Q: What does PBEsol give for monoclinic ordered ZnS0.6Se0.4 (space group Cm)?
A: The hole effective mass m_h* harmonically averaged over directions is 0.331 m0.

Q: What does PBEsol give for monoclinic HfSiO4 (space group P2) (remark: doubtful)?
A: The hole effective mass m_h* harmonically averaged over directions is 2.232 m0.

Q: What does LDA give for trigonal ordered MgS0.25Se0.25Te0.5 (space group P3m1)?
A: The hole effective mass m_h* harmonically averaged over directions is 0.499 m0.

Q: What does PBE give for cubic ScAuNa2F6 (space group Fm-3m) (remark: doubtful)?
A: The hole effective mass m_h* harmonically averaged over directions is 2.064 m0.

Task: estimate the r2SCAN result for rhombohedral SrK2C2O6 (space group R-3m) (remark: doubtful).
Answer: hole effective mass m_h* harmonically averaged over directions 2.548 m0

Task: estimate the PBEsol result for orthorhombic SiO2 (space group Fddd) ((001) in-plane biaxial strain of -0.5%).
Answer: hole effective mass m_h* harmonically averaged over directions 2.365 m0, strain energy E_s 0.361 meV/atom and mean in-plane normal stress in the tension-positive convention -0.658 GPa

Q: What does PBE give for trigonal ordered In0.25Ga0.75N (space group P3m1) (under uniaxial strain of -2.4% in the [0001] direction)?
A: The hole effective mass m_h* harmonically averaged over directions is 0.490 m0, the strain energy E_s is 6.844 meV/atom and the σ_uniaxial (tensile > 0) is -6.907 GPa.

Q: What does vdW-DF-C09 give for Ba2ZrPbO6 (space group P4/mmm) (+1% biaxial strain in the (110) plane, other dimensions held) (remark: doubtful)?
A: The hole effective mass m_h* harmonically averaged over directions is 1.188 m0.